Computed values

[DFT (PBE)] SnS2 (tin sulfide), 2D form: lowest zone-center optical phonon frequency (negative if imaginary) = 188.4 cm^-1
[DFT (PBEsol)] WC-type NbN: lowest zone-center optical phonon frequency (negative if imaginary) = 526.3 cm^-1
[DFT (LDA)] Cd-Au compound Cd2Au (I4/mcm): lowest zone-center optical phonon frequency (negative if imaginary) = 39.24 cm^-1
[MACE-MPA-0 (machine-learned potential)] Mn-Ir-Ni compound Mn6IrNi (P4/mmm): lowest zone-center optical phonon frequency (negative if imaginary) = 116.5 cm^-1
[MACE-MPA-0 (machine-learned potential)] Mn-Fe-Pd-Ni compound Mn2Fe2PdNi3 (Pmmm): lowest zone-center optical phonon frequency (negative if imaginary) = 124.9 cm^-1
[DFT (PBEsol)] hexagonal diamond Si, +2.4% equibiaxial strain in (0001): lowest zone-center optical phonon frequency (negative if imaginary) = 94.17 cm^-1
[PET-OMat-S (machine-learned potential)] MgZnW2O8 (P2): lowest zone-center optical phonon frequency (negative if imaginary) = 105.8 cm^-1
[DFT (LDA)] ZnIn2Te4 (I-4), at 6 GPa: lowest zone-center optical phonon frequency (negative if imaginary) = 42.20 cm^-1
[MACE-MPA-0 (machine-learned potential)] half-Heusler TaFeSb (F-43m): lowest zone-center optical phonon frequency (negative if imaginary) = 113.4 cm^-1
[DFT (PBE)] Sn2SSe, 2D form, +1.2% uniaxial strain along the shortest lattice vector: lowest zone-center optical phonon frequency (negative if imaginary) = -78.66 cm^-1
[DFT (PBEsol)] InAlAs2 (indium aluminum arsenide) (P-3m1), fixed GaAlAs2 cell: lowest zone-center optical phonon frequency (negative if imaginary) = 113.9 cm^-1
[PBEsol+D3] t-Te, +1.5% equibiaxial strain in (0001): lowest zone-center optical phonon frequency (negative if imaginary) = 77.84 cm^-1
[MACE-MPA-0 (machine-learned potential)] AlNbO4 (Pmma): lowest zone-center optical phonon frequency (negative if imaginary) = 86.07 cm^-1
[DFT (PBE)] beta-cristobalite SiO2 (I-42d), +1% biaxial strain in the (001) plane: lowest zone-center optical phonon frequency (negative if imaginary) = 110.2 cm^-1, mean electronic dielectric constant ε∞ = 2.181, direction-averaged n(0) = 1.477, optical birefringence (extraordinary minus ordinary) = 0.000; vs observed: unstrained SiO2 (quartz, P3121): refractive index 1.553 (at 589.3 nm, 293 K), size of the birefringence 0.00906 (single crystal, at 632.8 nm); unstrained SiO2 (α-quartz, P3121): electronic permittivity 2.4
[DFT (PBEsol)] ZrO2 (zirconium oxide) (Pbcn): lowest zone-center optical phonon frequency (negative if imaginary) = 89.82 cm^-1, mean electronic dielectric constant ε∞ = 5.174, direction-averaged n(0) = 2.275; vs observed: ZrO2 (phase not stated): refractive index 2.16 (at 589.3 nm, average over directions); ZrO2 (tetragonal, P42/nmc): electronic permittivity 4.9 (orientation average)
[DFT (PBEsol)] wurtzite BP (P63mc), at 10 GPa: lowest zone-center optical phonon frequency (negative if imaginary) = 204.9 cm^-1, mean electronic dielectric constant ε∞ = 9.265; vs observed: BP (zincblende, F-43m) at ambient pressure: electronic permittivity 8.6
[PET-OMAD-S (machine-learned potential)] Hg3SeTe2 (P-3m1): lowest zone-center optical phonon frequency (negative if imaginary) = -48.15 cm^-1
[DFT (PBEsol)] Pd5ZnSe (palladium zinc selenide) (P4/mmm), fixed Pd5CdSe cell: lowest zone-center optical phonon frequency (negative if imaginary) = 79.06 cm^-1
[DFT (PBEsol)] Ag-Cu-Ni-Bi compound AgCuNiBi (F-43m): lowest zone-center optical phonon frequency (negative if imaginary) = 85.13 cm^-1
[rigid-ion Morse (force field)] BaSrTi2O6 (barium strontium titanium oxide) (Amm2), under biaxial strain of +2.4% in the (001) plane, other dimensions fixed (remark: doubtful): lowest zone-center optical phonon frequency (negative if imaginary) = 101.9 cm^-1
[DFT (PBEsol)] CdZn2S2Se (I-4m2), -1% axial strain in the [100] direction: lowest zone-center optical phonon frequency (negative if imaginary) = 58.82 cm^-1
[DFT (PBE)] AuCuSnSb (gold copper tin antimonide) (P3m1): lowest zone-center optical phonon frequency (negative if imaginary) = 69.46 cm^-1
[PET-MAD-S 1.6 (machine-learned potential)] rutile SnO2 (P4_2/mnm), +1.2% equibiaxial strain in (110): lowest zone-center optical phonon frequency (negative if imaginary) = 126.4 cm^-1
[DFT (PBEsol)] AlB3As4 (P-43m): lowest zone-center optical phonon frequency (negative if imaginary) = 138.9 cm^-1
[DFT (PBE)] ScGa2AlN4 (scandium gallium aluminum nitride) (Pm): lowest zone-center optical phonon frequency (negative if imaginary) = 139.0 cm^-1
[PET-OMAD-S (machine-learned potential)] Pb2SSe (R-3m): lowest zone-center optical phonon frequency (negative if imaginary) = 51.09 cm^-1
[DFT (PBE)] vacancy-ordered double perovskite Rb2TiCl6 (Fm-3m): lowest zone-center optical phonon frequency (negative if imaginary) = 23.16 cm^-1, mean electronic dielectric constant ε∞ = 3.079, direction-averaged n(0) = 1.755, optical birefringence (extraordinary minus ordinary) = 0.000
[DFT (LDA)] Al2AsN (P4/mmm), -4.5% axial strain in the [100] direction: lowest zone-center optical phonon frequency (negative if imaginary) = -338.4 cm^-1
[DFT (PBEsol)] HfMo2N3 (hafnium molybdenum nitride) (C2/m): lowest zone-center optical phonon frequency (negative if imaginary) = 129.7 cm^-1
[DFT (LDA)] β-InSe (P6_3/mmc), under biaxial strain of +1.6% in the (0001) plane, other dimensions fixed: lowest zone-center optical phonon frequency (negative if imaginary) = 15.94 cm^-1
[SevenNet-0+D3(BJ) (machine-learned potential)] LiInO2 (P41212): lowest zone-center optical phonon frequency (negative if imaginary) = 41.75 cm^-1
[PET-OMAD-S (machine-learned potential)] W6C5 (tungsten carbide) (C2/m): lowest zone-center optical phonon frequency (negative if imaginary) = 89.12 cm^-1